HSE06 predicts that Ge_Se in MgZnSe2 [#115] (alloy with an ordered atomic arrangement) (remark: this charge state isn't settled) has a d_min(Ge–Se), q = +4 of 2.54 Å, a germanium displacement from the lattice site in the +4 charge state of 2.15 Å, a d_min(Ge–Zn), q = +2 of 2.39 Å, a germanium displacement from the lattice site in the +2 charge state of 1.75 Å, a d_min(Ge–Zn), q = +1 of 2.66 Å and a germanium displacement from the lattice site in the +1 charge state of 0.16 Å.